- tetragonal MgFe<sub>2</sub>O<sub>4</sub> (space group I4<sub>1</sub>/amd, No. 141), (100) plane strained biaxially by +2.4%: DFT (PBEsol) net spin moment 0.01 Bohr magnetons per atom [measured: unstrained MgFe2O4 (spinel, Fd-3m): saturation moment per atom = 0.157 μB (0 K)]
- tetragonal KCuVN<sub>2</sub> (space group P-4m2, No. 115): DFT-LDA net spin moment 0.10 Bohr magnetons per atom
- PtPdNi2 (space group I4/mmm): SCAN net spin moment 0.65 Bohr magnetons per atom
- monoclinic Fe<sub>3</sub>CoNi<sub>8</sub> (space group P2/m, No. 10), (010) plane strained biaxially by +1.5%: DFT-LDA net spin moment 1.21 Bohr magnetons per atom
- TiReTe4 (space group P-6m2): DFT-LDA net spin moment 0.00 Bohr magnetons per atom
- cubic Ni (space group Im-3m, No. 229): DFT-LDA net spin moment 0.55 Bohr magnetons per atom [measured: Ni (bcc, Im-3m): saturation moment per atom = 0.52 μB (film under 3.5 nm thick on GaAs(001))]
- MnSnN2 (space group C2/m), +2.4% biaxial strain in the (010) plane: DFT (r2SCAN) net spin moment 0.00 Bohr magnetons per atom
- Gd3Pt2Ga9 (space group Immm): PBE+U net spin moment 1.55 Bohr magnetons per atom
- orthorhombic MnCoPtNi (space group Imma, No. 74), (001) plane strained biaxially by -2%: DFT (PBEsol) net spin moment 1.29 Bohr magnetons per atom
- CeO (space group R3m), at 6 GPa: PBE+D3(BJ) (remark: not the ground state) net spin moment 0.07 Bohr magnetons per atom
- orthorhombic FeTe (space group Cmcm, No. 63): TPSS net spin moment 0.00 Bohr magnetons per atom
- Mn<sub>3</sub>PdN antiperovskite: DFT (PBE) (remark: not the ground state) net spin moment 1.89 Bohr magnetons per atom
- orthorhombic CoNi<sub>2</sub>Pd (space group Cmmm, No. 65), fixed CoNi<sub>2</sub>Cu cell: DFT-LDA net spin moment 0.82 Bohr magnetons per atom
- PbVO2S (space group P4/mmm), at 9 GPa: DFT (PBE) net spin moment 0.19 Bohr magnetons per atom
- tetragonal SmZnSi (space group P4/nmm, No. 129): DFT (PBE) net spin moment 2.00 Bohr magnetons per atom
- tetragonal TiVO<sub>4</sub> (space group I-4m2, No. 119), (110) plane strained biaxially by +2%: DFT (r2SCAN) net spin moment 0.17 Bohr magnetons per atom